Computed values

missing O atom with Cl added, near the boundary of amorphous HfO2 on amorphous SiO2, 2.7 Å into the amorphous HfO2 from interface 1
functional: HSE06
remark: one site in one model; a metastable level; the glass itself may hold the carrier; this method missed its lab check
transition level above valence band of amorphous HfO2 (+2/+1): 0.53 eV
transition level above valence band of amorphous HfO2 (-1/-2): 5.08 eV
transition level above valence band of amorphous HfO2 (-2/-3): 5.04 eV

a-HfO2/a-In2O3 interface with a nearby oxygen vacancy, 0.6 Å into the amorphous In2O3 from interface 1, at a site bonded to 1 Hf + 2 In
functional: HSE06
remark: one site in one model; one charge is only metastable; the glass itself may hold the carrier; a lower state of another sort isn't counted; a lower structure may be missing; this method missed its lab check
transition level above valence band of amorphous HfO2 (+2/0): 2.65 eV
transition level below conduction band of amorphous HfO2 (+2/0): 2.91 eV

oxygen vacancy near the interface between HfO2 and Ga-terminated GaAs(001), 0.4 Å into the amorphous HfO2 from interface 2, the lower cation-terminated (001) face of GaAs against HfO2, at a site bonded to 2 Ga + 1 Hf
functional: HSE06
remark: one site in one model; one charge is only metastable; this method missed its lab check
transition level above valence band of amorphous HfO2 (0/-1): 3.98 eV
transition level below conduction band of amorphous HfO2 (0/-1): 1.58 eV
transition level above valence band of GaAs (0/-2): 1.69 eV
transition level below conduction band of GaAs (0/-2): -0.45 eV
transition level above valence band of amorphous HfO2 (0/-2): 3.89 eV
transition level below conduction band of amorphous HfO2 (0/-2): 1.66 eV

a-HfO2/a-Al2O3 interface with a nearby oxygen vacancy, 0.1 Å into the amorphous Al2O3 from interface 1, at a site bonded to 1 Al + 2 Hf
functional: TASK
remark: one site in one model; a metastable level in HSE06; the same calculation in HSE06 missed its lab check
transition level above valence band of amorphous HfO2 (0/-1): 4.48 eV